Q: What does CCSD(T)//ωB97X-D3(BJ) give for the gas-phase dissociative ionization e⁻ + B(NHMe)3 → B(NHMe)2⁺ + NHMe + 2 e⁻ (remark: not checked against measurements)?
A: The thermochemical threshold energy at 0 K is 10.43 eV.

Q: What does ωB97M-V//ωB97X-D3(BJ) give for Br⁻ production by DEA to gas-phase SiH2ClBr with SiH2Cl as the neutral fragment (remark: not checked against measurements)?
A: The thermochemical threshold energy at 0 K is 0.73 eV.

Q: What does B2GP-PLYP-D3(BJ)//ωB97X-D3(BJ) give for the gas-phase dissociative ionization e⁻ + AlH(iPr) → AlH + iPr⁺ + 2 e⁻ (remark: not checked against measurements)?
A: The thermochemical threshold energy at 0 K is 8.86 eV.

Q: What does PBE0-D3(BJ)//ωB97X-D3(BJ) give for the gas-phase dissociative ionization e⁻ + B(vinyl)3 → B(vinyl)2 + C2H3⁺ + 2 e⁻ (remark: not checked against measurements)?
A: The thermochemical threshold energy at 0 K is 13.04 eV.

Q: What does PBE0-D3(BJ)//ωB97X-D3(BJ) give for the gas-phase dissociative electron attachment e⁻ + Sn(nBu)Cl2 → Sn(nBu)Cl⁻ + Cl (remark: not checked against measurements)?
A: The thermochemical threshold energy at 0 K is 1.40 eV.

Q: What does r²SCAN-D4//ωB97X-D3(BJ) give for the dissociative attachment process e + V(O)H3 → O + VH3⁻ in the gas phase (remark: not checked against measurements)?
A: The thermochemical threshold energy at 0 K is 5.18 eV.

Task: estimate the ωB97M-V//ωB97X-D3(BJ) result for the gas-phase dissociative electron attachment e⁻ + SiF2BrI → SiFBrI + F⁻ (remark: not checked against measurements).
Answer: thermochemical threshold energy at 0 K 3.22 eV

Task: estimate the PBE0-D3(BJ)//ωB97X-D3(BJ) result for the gas-phase dissociative electron attachment e⁻ + ZnH(NMe2) → ZnH⁻ + NMe2 (remark: not checked against measurements).
Answer: thermochemical threshold energy at 0 K 2.03 eV

Q: What does CCSD(T)//ωB97X-D3(BJ) give for the polar dissociation of an isolated IF2 molecule to IF⁺ and F⁻ by electron impact (remark: not checked against measurements)?
A: The thermochemical threshold energy at 0 K is 9.08 eV.

Q: What does B2GP-PLYP-D3(BJ)//ωB97X-D3(BJ) give for the gas-phase dissociative ionization e⁻ + InMe(hfac) → InMe⁺ + hfac + 2 e⁻ (hfac: hexafluoroacetylacetonato) (remark: not checked against measurements)?
A: The thermochemical threshold energy at 0 K is 10.20 eV.

Q: What does B2GP-PLYP-D3(BJ)//ωB97X-D3(BJ) give for the gas-phase ion-pair formation e⁻ + LaCp2 → LaCp⁺ + Cp⁻ + e⁻ (remark: not checked against measurements)?
A: The thermochemical threshold energy at 0 K is 7.43 eV.

Q: What does B2GP-PLYP-D3(BJ)//ωB97X-D3(BJ) give for the capture of a free electron by vapor-phase SnF3(OH) with dissociation to SnF3⁻ + OH (remark: not checked against measurements)?
A: The thermochemical threshold energy at 0 K is -0.57 eV.

Task: estimate the CCSD(T)//ωB97X-D3(BJ) result for the gas-phase ion-pair formation e⁻ + AlFI → AlF⁺ + I⁻ + e⁻ (remark: not checked against measurements).
Answer: thermochemical threshold energy at 0 K 8.10 eV

Q: What does CCSD(T)//ωB97X-D3(BJ) give for the RuF4⁺ + O + 2e⁻ channel in electron ionization of gaseous RuOF4 (remark: not checked against measurements; some of this molecule's thresholds have a large triples correction; a ground state's spin is unsure)?
A: The thermochemical threshold energy at 0 K is 15.30 eV.

Task: estimate the PBE0-D3(BJ)//ωB97X-D3(BJ) result for Cl⁻ production by DEA to gas-phase RuFCl with RuF as the neutral fragment (remark: not checked against measurements).
Answer: thermochemical threshold energy at 0 K 0.79 eV

Task: estimate the PBE0-D3(BJ)//ωB97X-D3(BJ) result for the gas-phase dissociative ionization e⁻ + MoCl3(OEt) → MoCl2(OEt) + Cl⁺ + 2 e⁻ (remark: not checked against measurements).
Answer: thermochemical threshold energy at 0 K 16.38 eV

Q: What does r²SCAN-D4//ωB97X-D3(BJ) give for the gas-phase dissociative ionization e⁻ + InMe(NMe2)2 → In(NMe2)2 + CH3⁺ + 2 e⁻ (remark: not checked against measurements)?
A: The thermochemical threshold energy at 0 K is 12.40 eV.

Task: estimate the ωB97M-V//ωB97X-D3(BJ) result for the gas-phase dissociative electron attachment e⁻ + VCl3(SMe) → VCl2(SMe) + Cl⁻ (remark: not checked against measurements).
Answer: thermochemical threshold energy at 0 K -0.45 eV

Task: estimate the PBE0-D3(BJ)//ωB97X-D3(BJ) result for the gas-phase dissociative electron attachment e⁻ + C6H5Br → Ph⁻ + Br (parent molecule: bromobenzene) (remark: not checked against measurements).
Answer: thermochemical threshold energy at 0 K 2.57 eV

Task: estimate the B2GP-PLYP-D3(BJ)//ωB97X-D3(BJ) result for the dissociative attachment process e + WCl4 → Cl + WCl3⁻ in the gas phase (remark: not checked against measurements).
Answer: thermochemical threshold energy at 0 K 2.17 eV

Q: What does r²SCAN-D4//ωB97X-D3(BJ) give for the gas-phase dissociative electron attachment e⁻ + GaMe(SMe) → GaMe + SMe⁻ (remark: not checked against measurements)?
A: The thermochemical threshold energy at 0 K is 0.29 eV.

Q: What does ωB97M-V//ωB97X-D3(BJ) give for the gas-phase dissociative electron attachment e⁻ + InMe(nBu) → InMe + nBu⁻ (remark: not checked against measurements)?
A: The thermochemical threshold energy at 0 K is 0.97 eV.

Q: What does PBE0-D3(BJ)//ωB97X-D3(BJ) give for the formation of the MgH⁺/OH⁻ ion pair in electron collisions with free MgH(OH) molecules (remark: not checked against measurements)?
A: The thermochemical threshold energy at 0 K is 9.97 eV.

Task: estimate the PBE0-D3(BJ)//ωB97X-D3(BJ) result for the gas-phase ion-pair formation e⁻ + GeCl2(OH)2 → GeCl2(OH)⁺ + OH⁻ + e⁻ (remark: not checked against measurements).
Answer: thermochemical threshold energy at 0 K 10.78 eV

Q: What does r²SCAN-D4//ωB97X-D3(BJ) give for the gas-phase dissociative ionization e⁻ + Si(O)Me2 → SiMe2⁺ + O + 2 e⁻ (remark: not checked against measurements)?
A: The thermochemical threshold energy at 0 K is 14.23 eV.

Q: What does ωB97M-V//ωB97X-D3(BJ) give for the gas-phase dissociative ionization e⁻ + InCl(OEt) → In(OEt) + Cl⁺ + 2 e⁻ (remark: not checked against measurements)?
A: The thermochemical threshold energy at 0 K is 15.03 eV.

Q: What does CCSD(T)//ωB97X-D3(BJ) give for the polar dissociation of an isolated SCl3 molecule to SCl2⁺ and Cl⁻ by electron impact (remark: not checked against measurements)?
A: The thermochemical threshold energy at 0 K is 6.57 eV.

Task: estimate the CCSD(T)//ωB97X-D3(BJ) result for electron-impact cracking of MgBr(OH) gas to MgBr⁺ + OH + 2e⁻ (remark: not checked against measurements).
Answer: thermochemical threshold energy at 0 K 12.31 eV

Task: estimate the r²SCAN-D4//ωB97X-D3(BJ) result for the gas-phase dissociative electron attachment e⁻ + SiMeBr3 → SiBr3 + CH3⁻ (remark: not checked against measurements).
Answer: thermochemical threshold energy at 0 K 3.63 eV

Q: What does ωB97M-V//ωB97X-D3(BJ) give for the gas-phase dissociative ionization e⁻ + IrCp(py) → IrCp + pyridine⁺ + 2 e⁻ (py: pyridine) (remark: not checked against measurements)?
A: The thermochemical threshold energy at 0 K is 12.65 eV.

Task: estimate the r²SCAN-D4//ωB97X-D3(BJ) result for the TaClBr⁺ + Cl + 2e⁻ channel in electron ionization of gaseous TaCl2Br (remark: not checked against measurements; a ground state's spin is unsure).
Answer: thermochemical threshold energy at 0 K 12.41 eV

Task: estimate the ωB97M-V//ωB97X-D3(BJ) result for the gas-phase dissociative ionization e⁻ + WF5(OiPr) → WF4(OiPr)⁺ + F + 2 e⁻ (remark: not checked against measurements).
Answer: thermochemical threshold energy at 0 K 12.54 eV